compound; space group; method; result
C13H22O5; P-1; r2SCAN with spin–orbit coupling; "valence-band spin splitting 0.00 meV; k-linear spin-splitting coefficient of the valence band 0.00 eV Å; conduction band spin-splitting energy 0.00 meV; linear spin-splitting coefficient of the conduction band 0.00 eV Å"
B6TaY2; P6/mmm, hexagonal; DFT-r2SCAN; "Fermi-level DOS including spin-orbit effects 0.20 per eV per atom; spin-orbit-corrected cohesive energy E_coh 6.58 eV/atom"